Simulation summary

Within r2SCAN, an O atom (bonded to 1 In and 2 Ga; 2.60 Å from the defect) at an O vacancy holding one H (charge +1; as H on metal; the missing O was bonded to 1 In and 2 Ga; nearest metals In at 2.0 Å, Ga at 2.7 Å, Ga at 2.9 Å, Zn at 3.2 Å and Zn at 3.3 Å) in a-InGaZnO4 at a low density of 4.75 g/cm³ (remark: not checked against measurements; a learned potential made the glass; includes a lasting rearrangement of the glass; without the cell's charged background, about 0.2 eV higher per unit of positive charge; with the core hole its sign may differ) is found to have an O 1s XPS binding energy shift (initial-state approximation) referenced to the mean of all O sites in the defect-free film of 0.21 eV and a ΔE_B(O 1s, initial state) with respect to the same site in the defect-free cell of 0.21 eV.